Computed values

r2SCAN+rVV10 run on hydroxylated wurtzite ZnO(0001) (5.6 bridging OH/nm²), band of the bend of OH bonded to three Zn (the higher in wavenumber of 2 such; 4 modes per cell) at the reacting site before the step O-H* + HfCl4 → O-HfCl3* + HCl, computational cell 1.1 nm² in area (remark: not checked against measurements; the slab has an unscreened polarization field) finished: infrared intensity (per cell, field normal to the surface) = 3.3 km/mol
r2SCAN on HSE06 geometries run on monoclinic HfO2 in P21/c, #14, complex formed by Sc incorporated on the Hf sublattice and Zr incorporated on the Hf sublattice, q = 0, S = 1/2, approximately C1 symmetry finished: net spin on all the Hf atoms = -0.04 electrons, net spin on all the O atoms = 1.05 electrons, net spin on all the Sc atoms = -0.01 electrons, net spin on all the Zr atoms = 0.00 electrons
r²SCAN run on polar orthorhombic (Pca21) Hf0.5Zr0.5O2 with S on 1.56% of the anion sites, stress-free, one quasi-random Hf16Zr16O63S cell, uniform polarization reversal with the polar and spacer layers swapping roles (remark: the same calculation in r2SCAN+rVV10 missed its lab check; another path to the same state is lower; real films switch at far lower fields) finished: intrinsic coercive field from the path's steepest slope (forward) = 11.1 MV/cm, intrinsic coercive field from the path's steepest slope (backward) = 11.5 MV/cm
rev-vdW-DF2 run on dissociation of adsorbed HCOOH into adsorbed CHOH and O on the Ru(0001) surface precovered with 1.9 MeCp ligands per nm², slab area 1.59 × 10⁻¹⁴ cm² per cell (remark: this method missed its lab check on clean surfaces' barriers; the clean surface's cell may differ in width) finished: energy of the transition state less that on the clean surface, both relative to the gas = 0.16 eV
r²SCAN run on wurtzite GaN in P63mc, Mg on Ga's site next to Mn on Ga's site, charge -1, Cs symmetry, local vibrational mode: the 4th highest of 4, in a phonon gap (remark: its lab check passed, but had no case like this) finished: isotope shift of the harmonic wavenumber (²⁶Mg in place of ²⁴Mg at the defect's Mg) = -4.3 cm-1
r²SCAN run on amorphous In-Ga oxide (In:Ga = 2:1), O atom (bonded to 1 In and 2 Ga; to 2 In and 2 Ga without the defect; 3.47 Å from the defect) at interstitial H (charge -1; as a hydroxyl; nearest metals In at 2.4 Å, In at 2.5 Å, In at 2.5 Å, In at 2.9 Å and Ga at 3.2 Å) (remark: such values missed their lab check; a learned potential made the glass; it may ionize in a larger cell; metals trap two of the electrons, and in HSE06 such forms are almost never as stable as charge +1; includes a lasting rearrangement of the glass) finished: quadrupole coupling C_Q of ¹⁷O = -4.22 MHz, field-gradient asymmetry η = 0.87
HSE06 ΔSCF on r2SCAN+rVV10 geometries run on ZrO2(-111) (monoclinic, clean surface), surface Zr atom (bonded to 6 O, and to As of the adsorbate; 1.1 Å below the adsorbate-free surface's top heavy atom) beside intact adsorbed AsH3, adsorbate coverage of 0.75 per nm² (remark: its lab check passed, but had no case like this; its calibration, in a metal, may not carry over; less sure for a transition metal in a compound) finished: core-level Zr 3d5/2 binding energy (from the vacuum level of the adsorbate-free surface, calibrated to one measured line) = 186.90 eV
TASK on r2SCAN+rVV10 geometries run on wurtzite Al0.86Sc0.14N(0001) film sandwiched between Nb-terminated NbN(111) electrodes under short-circuit conditions, film thickness 8 cation planes, less abundant cation ordered in zigzag chains, rock-salt-structured NbN strained in-plane to match the film, atomically sharp interfaces, single-domain state (remark: the same calculation in HSE06 missed its lab check) finished: electron barrier (interface that the polarization points away from) = 1.32 eV, electron barrier (interface that the polarization points toward) = 2.47 eV, hole barrier (interface that the polarization points away from) = 3.29 eV, hole barrier (interface that the polarization points toward) = 2.14 eV
HSE run on paratellurite (TeO2), P incorporated on the O sublattice (remark: this charge state isn't settled) finished: distance from the P atom to its nearest neighbour, O (charge +3) = 1.51 Å, displacement of the P atom from the lattice site (charge +3) = 1.93 Å, distance from the P atom to its nearest neighbour, O (charge +1) = 1.51 Å, displacement of the P atom from the lattice site (charge +1) = 1.83 Å
PBEsol ΔSCF on r2SCAN geometries run on HfZrO4 in Pc, N on O's site next to Ti on Hf's site, polar orthorhombic phase, Hf and Zr in alternate (001) planes, charge +1, on the O site with 2 Hf at 2.04 to 2.14 Å and 1 Zr at 2.17 Å, atom: N with 1 O at 1.51 Å, 1 Ti at 2.09 Å, 1 Hf at 2.18 Å and 1 Zr at 2.32 Å, part of the defect (remark: such values missed their lab check) finished: core-level N 1s binding-energy shift (relative to N on O's site at charge -1) = 2.61 eV
r2SCAN on HSE06 geometries run on 4H-SiC, Mo interstitial defect, 4H polytype, charge +1, spin 1/2, about C3v symmetry, nucleus: Mo with 6 Si at 2.19 to 2.57 Å and 6 C at 2.19 to 2.31 Å, part of the defect and with the most spin finished: net spin on the atom (in its Voronoi cell) = 0.584 electrons
r2SCAN+rVV10 run on SiMe3Cl adsorbed on hydroxylated MgO(111), with 13.1 bridging OH per nm², not dissociated, surface concentration 1.09E14 cm-2 finished: net Bader charge on the adsorbate = -0.01 e, vacuum level shift on adsorption = -0.02 eV
r2SCAN-D4/SMD//B3LYP-D4 run on Si-Si bond oxidation by H2O2 in water (silicon cluster model Si(OH)3-Si(SiH3)3), 3 additional explicit water molecules, 1 M etchant, stepwise oxidation (remark: this method missed its lab check) finished: Gibbs energy barrier at 25 °C (largest rise from the reactants or any minimum reached first) = 66.4 kJ/mol, log10 of the Eyring rate per bond in s⁻¹ (25 °C, 1 mol/L of etchant) = 1.2
rev-vdW-DF2//r2SCAN+rVV10 run on initially clean Au(100) after adsorption of 8.9 H atoms per nm², reaction 1/2 H2(g) → H(surface), periodic surface cell, 1.34 nm² in area (remark: r2SCAN+rVV10 missed its lab check) finished: mean reaction energy (from zero up to this coverage) = 0.11 eV, mean reaction energy (from 5.9 per nm² up to this coverage) = 0.20 eV
r²SCAN run on indium zinc oxide (amorphous, 1 In per 2 Zn), O atom (bonded to 1 In and 3 Zn; 2.98 Å from the defect) at an O vacancy with one H 3.9 Å away (charge -1; as H on metal; the missing O was bonded to 1 In and 3 Zn; the metals nearest to the vacant site are In at 1.7 Å, Zn at 1.8 Å, In at 2.4 Å, In at 2.5 Å and Zn at 3.2 Å) (remark: such values missed their lab check; a learned potential made the glass; it may ionize in a larger cell; metals trap two of the electrons, and in HSE06 such forms are almost never as stable as charge +1; includes a lasting rearrangement of the glass) finished: quadrupole coupling C_Q of ¹⁷O = -1.40 MHz, field-gradient asymmetry η = 0.17
r2SCAN+rVV10 run on a-SiO2 terminated by OH at an areal density of 4.1 nm⁻², band of the Si-O stretch of O bonded to Hf and Si (mixed with the C-C stretch of CH3 bonded to C; the higher in wavenumber of 2 such; one mode per cell) at the reacting site before the step (O)2Hf(NEtMe)2* + H2O → (O)2Hf(NEtMe)(OH)* + HNEtMe (earlier: Hf(NEtMe)4 binds at O-H and loses NEtMe as HNEtMe, then the grafted group loses NEtMe as HNEtMe to another O-H), computational cell 1.5 nm² in area (remark: not checked against measurements; one small patch, and a learned potential made the glass) finished: infrared intensity (per cell, field normal to the surface) = 100 km/mol